First-principles data

H1 Li1 Pd1 (No. 109) | PBEsol | net magnetization: 0.00 μB per atom
Cl4 Na1 Zr1 (No. 2) | HSE06+D3 | net magnetization: 0.00 μB per atom
Cd2 Sm1 (No. 191) | r2SCAN (remark: 4f moments left out) | net magnetization: 0.00 μB per atom
Bi2 O4 Te1 Th1 (No. 123) | r2SCAN | net magnetization: 0.00 μB per atom
Ga2 Ru1 Th1 (No. 63) | PBE | net magnetization: 0.00 μB per atom
CsScO2 (I-42d) | r2SCAN | net magnetization: 0.00 μB per atom
Ir1 U3 (No. 5) | r2SCAN (remark: the magnetic order is undecided) | net magnetization: 0.00 μB per atom
ordered PbBr₀.₅Cl₁.₅ (No. 31) | r²SCAN+rVV10 | net magnetization: 0.00 μB per atom
Bi1 O4 Ta1 (No. 13) | r²SCAN+rVV10 | net magnetization: 0.00 μB per atom
Al1 Co2 Li1 O4 (No. 31) | r²SCAN+U | net magnetization: 0.00 μB per atom
Al1 B6 W2 (No. 166) | r2SCAN | net magnetization: 0.00 μB per atom
In4 Rb1 (No. 139) | r2SCAN | net magnetization: 0.00 μB per atom
K1 O3 Re1 (No. 221) | r2SCAN | net magnetization: 0.00 μB per atom
Bi1 Pd1 Zn1 (No. 216) | PBEsol | net magnetization: 0.00 μB per atom
Ca5 Sb2 Sn1 (No. 140) | PBEsol | net magnetization: 0.00 μB per atom
P2 Se6 Sn1 (No. 43) | r²SCAN+rVV10 | net magnetization: 0.00 μB per atom
CsSnIBr2 (P4/mbm) | r2SCAN | net magnetization: 0.00 μB per atom
Ba1 H1 Ni1 P1 (No. 123) | r2SCAN | net magnetization: 0.00 μB per atom
K2LiP (Cmcm) | r²SCAN+rVV10 | net magnetization: 0.00 μB per atom
K4Ba2Sb2O (I4/mmm) | r2SCAN | net magnetization: 0.00 μB per atom
K1 Ni2 Te3 (No. 166) | r²SCAN+rVV10 | net magnetization: 0.00 μB per atom
SrTa2O6 (P-31m) | r²SCAN+rVV10 | net magnetization: 0.00 μB per atom
Na2CdCl4 (Pbam) | r²SCAN+rVV10 | net magnetization: 0.00 μB per atom
Cl6 Hf1 Hg4 (No. 12) | r2SCAN | net magnetization: 0.00 μB per atom